According to rVV10, C2N2O in Cmce (remark: without LO-TO splitting) has a highest optical phonon frequency at Γ of 2285 cm-1.